crystal  space group  system  functional  remark  CBM effective mass [m0]
In2GaBAl4N8  #8  -  PBE  -  0.25
BiSbBr6  #146  -  r2SCAN+rVV10  -  0.67
GeCSi4  #20  -  PBE  -  0.25
NbMoReS6  #8  -  r2SCAN+D3(BJ)  -  0.82
Y2GaAlN4  Cm  -  PBE  -  0.20
ZnCd3SSeTe2  #25  -  PBE  -  0.06
HfZr2TiSO7  #5  -  r2SCAN  doubtful  1.10
TlTiAsSe5  P-1  -  PBE  doubtful  0.89
WMoO6  #6  -  vdW-DF-C09  doubtful  0.72
InGaSc2O6  #8  -  LDA  -  0.48
boron nitride (BN)  #187  isolated sheet, 1-layer  rev-vdW-DF2  -  0.96
H5P3O10  #2  -  rev-vdW-DF2  -  0.54
Na2TaNbO6  #146  -  LDA  -  0.59
InGaSe2  #164  isolated sheet, 3-layer  PBE+D3(BJ)  -  0.14
Sn2SiGeO8  #47  -  WC  -  0.22
HgZnSnSe2S2  #5  -  GLLB-SC  -  0.17